HSE06 predicts that rhombohedral Bi₆O₆TeBr₄ (R-3m, #166) has a volume per atom of 23.8 Å³ per atom.
MPB, on r2SCAN with the gap of HSE06 predicts that tetragonal GaAl₄Sb₅ (I-4, #82) has a smallest distance between the centers of two waveguides for 1310 nm light of 902 nm.